Crystal & Functional & Remark & Defect segregation energy with respect to bulk WSi$_2$ (negative = bound) [eV] \\
\hline
diffusion of the pair of substitutional Ta and a vacancy on Si sites along the (112)[1-10] symmetric tilt grain boundary in C11b WSi2 & DFT (PBEsol) & not checked against measurements & -2.85 \\